DFT results

Calculations on AlEt3 adsorbed on bare Si(100), with buckled dimers (p(2×2)) (coverage 0.85 per nm², reacted: split into AlC4H10 (on Si) and C2H5 (on Si), 1 Al-C bond opened) with RPBE-D3//r2SCAN+rVV10 (remark: the same calculation in r2SCAN+rVV10 missed its lab check; counts from the monomer, though the vapour can be largely dimers; other products may be lower) yield a reactive adsorption energy relative to the gas-phase molecule (negative = exothermic) of -2.76 eV.